Simulation summary

Calculations on Al5GaAg in P4/mmm, #123 with r2SCAN meta-GGA yield an energy of formation of 0.10 eV/atom.

With r2SCAN meta-GGA, we obtain for ZnCoZr2 in Amm2, #38 an energy of formation of -0.22 eV/atom.

With r2SCAN meta-GGA, we obtain for Sc2(TeO3)3 in P63/m an energy of formation of -2.08 eV/atom.

Calculations on C8H16BrCoN4O5 in P21/m with r2SCAN+rVV10 yield an energy of formation of -0.30 eV/atom.

With r2SCAN+U, we obtain for Pd2NiNa3O6 in C2/m, #12 an energy of formation of -1.23 eV/atom.

Calculations on Pb4Na3CsBr12 in Im-3, #204 with r2SCAN+rVV10 yield an energy of formation of -1.33 eV/atom.

Calculations on InSr4S5 in I4, #79 with r2SCAN+rVV10 yield an energy of formation of -2.06 eV/atom.

With r2SCAN+rVV10, we obtain for PaAg2Cs2Se4 in C2/m, #12 an energy of formation of -1.21 eV/atom.